Calculated properties

Crystal  Symmetry  System  Functional  Remark  Result
amorphous In-Ga oxide (In:Ga = 1:2)  -  Ga atom (bonded to 4 O; 2.84 Å from the defect) at an O vacancy (charge +2; the missing O was bonded to 1 In and 2 Ga; nearest metals Ga at 2.1 Å, Ga at 2.4 Å, Ga at 2.8 Å, In at 3.2 Å and Ga at 3.4 Å)  DFT-r2SCAN  not checked against measurements; a learned potential made the glass; includes a lasting rearrangement of the glass; without the cell's charged background, about 0.2 eV higher per unit of positive charge; with the core hole its sign may differ  initial-state contribution to the Ga 1s binding energy shift from the average over Ga atoms in the defect-free film 0.13 eV; defect-induced initial-state shift in the Ga 1s binding energy of the same atom 0.26 eV
rutile GeO2  -  cobalt at the germanium position, charge -2, spin 3/2, about D2h symmetry, nucleus: Co with 6 O at 2.01 Å, part of the defect and with the most spin  DD-PBE0 on HSE06 geometries  -  spin density integrated over the atom's Voronoi cell 2.717 electrons
diamond cubic Si  Fd-3m, #227  substitutional tellurium atom paired with the hydrogen interstitial, charge-state-specific ground-state geometry  DFT-r2SCAN  -  charge-state +1 relaxation volume, Fermi level pinned to the valence band edge 16.5 Å3; relaxation volume in charge state +1 with the Fermi level at the conduction band minimum 13.6 Å3; dE_f/dε_∥ ((001) biaxial strain, tension positive, charge state +1, E_F = E_VBM) -126 meV/%; strain derivative of the defect formation energy for uniaxial stress along [110] (tensile strain positive), charge state +1, E_F at the VBM, minimum over defect orientations -71 meV/%; max ∂E_form/∂ε for [110] uniaxial stress, tension positive, maximum taken over orientations, charge state q = +1, ε_F = VBM -47 meV/%
wurtzite-phase Al0.67Sc0.33N (0001) layer between two grounded Co (0001) contacts  -  8 cation planes thick, ordered alloy with zigzag chains of the rarer cation, hcp Co strained to fit the film, abrupt single-domain model, planes counted from the interface that the polarization points away from  r2SCAN+rVV10  not checked against measurements; an electrode reconstructed  N(E_F) in cation plane 1 0.022 per eV per cation; N(E_F) in cation plane 2 0.0034 per eV per cation; N(E_F) in cation plane 3 0.00040 per eV per cation; N(E_F) in cation plane 4 9e-05 per eV per cation; N(E_F) in cation plane 5 0.00021 per eV per cation; N(E_F) in cation plane 6 0.00090 per eV per cation
ZrSiO4  I41/amd  vacancy of Zr, net spin 0 μB at charge -2 and 1 μB at charge -3  HISS  one charge is never the lowest (negative U); this method missed its lab check  ε(2−/3−) − E_v 2.80 eV; E_c − ε(2−/3−) 4.62 eV
cubic C  Fd-3m, #227  substitutional zinc atom, total magnetization (μB): 2 for q = 0, 1 for q = -1  DFT-HSE06  the spin is unsure; such values missed their lab check  E(q = 0, R_eq of q = -1) − E(q = 0, R_eq of q = 0) 0.16 eV; S (q = 0, from the q = -1 geometry) 2.5; effective mode energy in charge state 0, one-dimensional 0/-1 configuration coordinate 64 meV; E(q = -1, R_eq of q = 0) − E(q = -1, R_eq of q = -1) 0.15 eV; S (q = -1, from the q = 0 geometry) 2.3; effective mode energy in charge state -1, one-dimensional 0/-1 configuration coordinate 66 meV
gaseous Ru(C2H4)(CO)3  -  name: tricarbonyl(ethylene)ruthenium  G0W0@ωB97X-D3(BJ)//ωB97X-D3(BJ)  not checked against measurements  binding energy of occupied level 13 counted down from the HOMO, degenerate levels counted once 19.0 eV; binding energy of occupied level 14 counted down from the HOMO, degenerate levels counted once 20.0 eV; binding energy of occupied level 15 counted down from the HOMO, degenerate levels counted once 24.8 eV; binding energy of occupied level 16 counted down from the HOMO, degenerate levels counted once 34.4 eV
non-crystalline In-Ga oxide of metal composition In:Ga = 3:1  -  O atom (bonded to 4 In; 3.70 Å from the defect) at an O vacancy holding two H (charge 0; as two H on metals; the missing O was bonded to 3 In and 1 Ga; nearest metals In at 2.1 Å, Ga at 2.2 Å, In at 2.3 Å, In at 2.4 Å and In at 3.3 Å)  HSE06 on r2SCAN geometries  such values missed their lab check; a learned potential made the glass  ¹⁷O quadrupolar coupling constant C_Q -1.67 MHz
a shorted capacitor of polar (Pca21) ZrO2 (001) between W(110) electrodes  -  8 cation planes thick, bcc W strained to fit the film, abrupt single-domain model, polarization counted from cubic fluorite, with 1/2 O removed for each outermost cation at its top interface, polarized away from the top interface  RPBE on r2SCAN+rVV10 geometries  not checked against measurements  ΔΦ_Bn (top interface, vs. stoichiometric interface) -0.17 eV
*CH3OH → *CH2OH + *H on NiAl(100) (Al-terminated)  -  -  RPBE//rev-vdW-DF2  -  barrier height from the adsorbed reactant to the transition state 1.37 eV; apparent activation barrier, referenced to the gas-phase reactant 0.85 eV
tetragonal (P42/nmc) ZrO2 with uncompensated vacancies on 3.12% of the O sites  -  clamped to the polar phase's (111) plane at +2% biaxial strain, in its own lowest orientation, Zr32O62 cell  HSE06 on r2SCAN+rVV10 geometries  the same calculation in r2SCAN+rVV10 missed its lab check  ΔE vs. polar Pca21 film 17.4 meV per formula unit
zinc-blende Si0.5Ge0.5  F-43m, #216  tungsten at the silicon position, an ordered alloy, charge 0, spin 1, about Td symmetry, nucleus: W with 4 Ge at 2.48 to 2.49 Å, part of the defect and with the most spin  DFT-HSE06  transition-metal guests' couplings missed their lab check; much of the isotropic part may be the PAW potential's error; the PAW potential made test molecules' isotropic parts too large; the orbital term is left out, and may be large; the isotropic part lacks core polarization; in a test radical the isotropic part was over 25% off the all-electron value  principal ¹⁸³W hyperfine coupling constant (smallest in magnitude) -44.7 MHz; intermediate-magnitude principal value of A(¹⁸³W) -44.7 MHz; tungsten-183 hyperfine interaction tensor eigenvalue of greatest magnitude -44.7 MHz
loss of one H atom from adsorbed HCHO to the Ru(0001) surface, leaving HCO* and H*, at an oxygen precoverage of 11.8 atoms per nm²  -  surface cell area 1.02 nm²  harmonic transition-state theory on rev-vdW-DF2  this method missed its lab check on clean surfaces' barriers; the barrier may be too high, as the path starts above the reactants' lowest state  log10(k_1/s⁻¹), forward step, T = 200 °C 8.0; log10(k_1/s⁻¹), forward step, T = 300 °C 9.0; log10(k_1/s⁻¹), forward step, T = 400 °C 9.7; log10 k_b (s⁻¹ per site, unit coverages) at 300 °C 7.3
amorphous-phase Ga2O3  -  Ga atom (neighbours O at 1.92, 1.93, 2.00 and 2.09 Å; H at 1.56 Å; nearest metal Ga at 2.92 Å; 1.56 Å from the defect) at an O vacancy with one H 3.0 Å away (charge -1; as H on metal; the missing O was bonded to 3 Ga; the metals nearest to the vacant site are Ga at 1.0 Å, Ga at 1.8 Å, Ga at 2.5 Å, Ga at 3.0 Å and Ga at 3.2 Å)  r2SCAN ΔSCF  not checked against measurements; a learned potential made the glass; metals trap two of the electrons; includes a lasting rearrangement of the glass; without the cell's charged background, about 0.2 eV higher per unit of positive charge  E_B(Ga 2p) − ⟨E_B(Ga 2p, defect-free film)⟩ -0.71 eV
amorphous oxide with a metal composition of In:Ga:Zn = 3:2:1  -  O atom (bonded to 2 In, 1 Ga and 1 Zn; to 1 In, 1 Ga and 1 Zn without the defect; 2.61 Å from the defect) at interstitial H (charge +1; as a hydroxyl; nearest metals Zn at 2.4 Å, In at 2.5 Å, Zn at 2.5 Å, Ga at 2.6 Å and Zn at 2.7 Å)  LAK on r2SCAN geometries  such values missed their lab check; a learned potential made the glass  ¹⁷O quadrupolar coupling constant C_Q -4.06 MHz
interstitial O near the a-ZrO2/a-Al2O3 interface  -  inside the amorphous Al2O3 film, 0.9 Å off interface 1, +2 state bonded to 2 aluminum and 1 zirconium, -2 state bonded to 3 aluminum  DFT-HSE06  one site in one model; the defect moves or rebonds away from this site; not converged with the cell's size; its depth differs with its charge; this method missed its lab check  effective electron correlation energy, U_eff, of the defect in charge state 0 2.13 eV; effective electron correlation energy, U_eff, of the defect in charge state -1 -1.78 eV